Calculated properties

KMn5O10 in C2/m | r2SCAN+U (remark: the magnetic order is undecided) | site magnetic moment (max.): 3.30 Bohr magnetons | net magnetization: 0.40 T | energy advantage of parallel spin alignment over the best alternative arrangement: 0.0 meV per magnetic atom
SO3I2Cl in P-1 | HSE06+D3 | calculated band gap: 1.44 eV
manganese monofluoride in I4/mmm | r2SCAN+U | ρ: 3.48 g/cm3 | E_compound − E_competing phases: 366 meV atom⁻¹
LiLaN2 in Amm2 | r2SCAN meta-GGA | magnetic moment per atom: 0.00 Bohr magnetons per atom
KAuBr2 in I4/mcm | r2SCAN+rVV10 | shear modulus of elasticity: 7 GPa | Young's modulus of elasticity: 18 GPa
vanadium dioxide(M1) | r2SCAN+U | calculated min. direct gap: 0.72 eV
defect chalcopyrite zinc thiogallate | r2SCAN+rVV10 | V/N: 20.6 Å^3/atom
RhAsTe in Pca21 | the RPA on formation and cohesion (on PBEsol's orbitals) | cohesive energy in the random-phase approximation: 4.03 eV atom⁻¹ | ACFDT-RPA formation energy: -0.57 eV atom⁻¹